DFT results

Within r2SCAN ΔSCF, an O atom (neighbours Ga at 1.98 Å (which has 5 O), Ga at 2.04 Å (5 O), Zn at 2.11 Å (4 O), In at 2.15 Å (5 O); 2.53 Å from the defect) at an O vacancy holding one H (charge +1; as H on metal; the missing O was bonded to 1 In, 1 Ga and 1 Zn; nearest metals Zn at 1.7 Å, In at 2.1 Å, Ga at 2.5 Å, Ga at 3.0 Å and Zn at 3.6 Å) in a-In–Ga–Zn–O with cation ratio In:Ga:Zn = 2:1:1 (remark: not checked against measurements; a learned potential made the glass; includes a lasting rearrangement of the glass; without the cell's charged background, about 0.2 eV higher per unit of positive charge) is found to have an O 1s binding energy relative to the average for oxygen in the defect-free film of 0.38 eV.

An O atom (bonded to Si and Ti of the surface) of reacted O2 (split into 2 × O (on Si and Ti)) on bare C54-TiSi2(001) (coverage 0.64 per nm²) was studied in RPBE ΔSCF on r2SCAN+rVV10 geometries (remark: not checked against measurements; the thin slab distorts; the surface is metastable, as it has a lower form; other products may be lower), where its ΔBE(O 1s) vs. O bonded to 2 H in gas-phase H2O, after adding the work function Φ of the adsorbate-free surface equals -6.16 eV.

An O atom (neighbours Ga at 1.85 Å (which has 4 O), Zn at 1.97 Å (5 O), In at 2.12 Å (5 O)) in amorphous InGaZnO4 (non-defective cell, melt-quench realization 3) was studied in LAK ΔSCF on r2SCAN geometries (remark: not checked against measurements; a learned potential made the glass), where its O 1s binding energy relative to the average for oxygen in the defect-free film equals -0.01 eV.

An O atom (of a hydroxyl; neighbours Zn at 1.94 Å (which has 5 O), In at 2.11 Å (5 O); H at 1.017 Å; 1.02 Å from the defect) at interstitial H (charge +1; as a hydroxyl; nearest metals Zn at 2.3 Å, In at 2.4 Å, Ga at 2.5 Å, Zn at 2.7 Å and In at 3.0 Å) in a-In–Ga–Zn–O with cation ratio In:Ga:Zn = 4:2:3 was studied in LAK ΔSCF on r2SCAN geometries (remark: a learned potential made the glass; includes a lasting rearrangement of the glass; without the cell's charged background, about 0.2 eV higher per unit of positive charge), where its O 1s binding energy relative to the average for oxygen in the defect-free film equals 0.76 eV.

An O atom (in Cl3H2HfO3Zr; bonded to H and Hf; accepting an H bond from O) of the adsorbed product of the step Hf-O-H* + ZrCl4 → Hf-O-ZrCl3* + HCl (earlier: HfCl4 binds at O-H and loses Cl as HCl, then H2O replaces the grafted group's Cl with OH, releasing HCl (three times)) on SiO2(101) (α-cristobalite, single SiOH: 4.9 nm⁻²) (at a coverage of 0.61/nm²) was studied in r2SCAN ΔSCF on r2SCAN+rVV10 geometries (remark: not checked against measurements; the product may have lower forms), where its O 1s chemical shift referenced to the oxygen atom bonded to 2 H in the free H2O molecule equals -1.71 eV, its ΔBE_initial(O 1s) vs. O bonded to 2 H in H2O(g) equals 0.87 eV and its core-hole screening part of the O 1s CLS relative to O coordinated to 2 H in an isolated H2O molecule equals -2.58 eV.

An O atom (bonded to 1 Si at 1.64 Å and 1 As at 1.83 Å with an angle of 147°; bonded to the added As; at the Si/SiO2 interface at the channel's upper face) at a Si dangling bond (backed by two Si and one O) with As in place of the Si (charge 0; 0.5 Å into the Si from the Si/SiO2 interface at the channel's upper face) in a stack of HfO2/SiO2/(001) Si heterostructure was studied in PBEsol ΔSCF on HSE06 geometries (remark: atoms' shifts narrowly missed their lab check; one small model of the interface), where its O 1s core-level shift relative to the same atom in the defect-free structure equals -0.51 eV, its initial-state part of the defect-induced O 1s BE shift (same atom, with vs. without the defect) equals -0.09 eV and its screening part of the defect-induced O 1s core-level shift (same atom, with vs. without the defect) equals -0.42 eV.

An O atom (neighbours Ga at 1.89 Å (which has 5 O), In at 2.06 Å (6 O), In at 2.25 Å (5 O)) in a-In–Ga–Zn–O with cation ratio In:Ga:Zn = 2:2:1 (non-defective cell, melt-quench realization 6) was studied in r2SCAN ΔSCF (remark: not checked against measurements; a learned potential made the glass), where its O 1s binding energy relative to the average for oxygen in the defect-free film equals -0.24 eV.

An O atom (neighbours Zn at 1.86 Å (which has 3 O), Zn at 1.90 Å (4 O), Zn at 1.94 Å (4 O); 3.28 Å from the defect) at an O vacancy (charge 0; the missing O was bonded to 1 In and 3 Zn; nearest metals In at 1.3 Å, Zn at 1.7 Å, Zn at 2.4 Å, Zn at 2.6 Å and Zn at 3.5 Å) in non-crystalline In-Zn oxide of metal composition In:Zn = 1:2 was studied in HSE06 ΔSCF on r2SCAN geometries (remark: not checked against measurements; a learned potential made the glass), where its O 1s binding energy relative to the average for oxygen in the defect-free film equals -0.42 eV.